DFT results

formula & space group & case & functional & remark & result \\
\hline
hexagonal In$_3$Cd & P6$_3$/mmc & (0001) surface, film thickness 13.5 Å & PBEsol & - & γ$_{surf}$ 0.4 J/m² \\
argutite (germanium dioxide) & - & (0 0 1) surface, film thickness 4.3 Å & PBE & - & EA 6.2 eV \\
Nb$_2$CSb MAX phase & - & (11$\bar{2}$0) surface, film thickness 6.6 Å & r2SCAN & - & γ$_{surf}$ 1.9 J/m² \\
orthorhombic Ni$_2$PI & Pmn2$_1$ & (1 0 0) surface, film thickness 5.2 Å & r2SCAN+rVV10 & - & density of states within about 0.2 eV of the Fermi energy 0.656 states/eV per atom \\
rhombohedral ordered Cd$_{0.6}$Hg$_{0.4}$S & R3m & neutral S-on-Hg antisite defect (S$_{\mathrm{Hg}}$) (site 2 of 2), 30-atom cell, chemical potentials of the pure elements & PBE+D3 & doubtful: it includes the strain energy of another functional's geometry & formation enthalpy 2.0 eV \\
hexagonal V$_2$Ti$_3$Ge$_3$ & P6$_3$/mcm & Fe atom occupying a vanadium lattice site (Fe$_{\mathrm{V}}$), substitution level 1/8 & PBE & - & density of states within about 0.4 eV of the Fermi energy 0.786 states/eV per atom; spin polarisation near the Fermi level 1.06 %; total spin moment m$_s$ of the cell 2.123 μ_B; largest on-site spin moment 1.933 μ_B \\
trigonal Ga$_2$InSbAs$_2$ & P3m1 & (11$\bar{2}$0) surface, film thickness 8.6 Å & PBE & - & ⟨d$_{NN}$⟩ 2.548 Å; film thickness (nucleus to nucleus) 7.207 Å; shortest interatomic distance 2.475 Å \\
tetragonal NbRb$_3$O$_8$ & I$\bar{4}$2m & F atom occupying an O lattice site (F$_{\mathrm{O}}$) (site 1 of 2), substitution level 1/16 & HSE06@PBE & - & calculated largest energy gap near the Fermi level 3.087 eV; calculated energy separation between the highest filled and lowest empty states 1.916 eV; total spin moment m$_s$ of the cell 1 μ_B; largest on-site spin moment 0.210 μ_B \\